Computed values

GeSbSe (C2/m) by r2SCAN+rVV10 => bulk modulus B0 25 GPa